Computed values

Mg4B6O13 (space group I-43m)
functional: PBEsol, Reuss's bound at 300 K
Reuss bulk modulus at 300 K by PBEsol: 168.3 GPa

hexagonal LaTiSbO6 (space group P6_322)
functional: PBEsol, Reuss's bound at 300 K
Reuss bulk modulus at 300 K by PBEsol: 135.6 GPa

hexagonal neodymium zinc germanide Nd2Zn6Ge3 (space group P-62m)
functional: PBEsol, Reuss's bound at 300 K
Reuss bulk modulus at 300 K by PBEsol: 82.2 GPa

Eu2Cu3Ag6In8 (space group R-3m)
functional: PBEsol, Reuss's bound at 300 K
Reuss bulk modulus at 300 K by PBEsol: 74.5 GPa

tetragonal barium strontium fluoride BaSrF4 (space group P4/mmm)
functional: PBEsol, Reuss's bound at 300 K
Reuss bulk modulus at 300 K by PBEsol: 60.8 GPa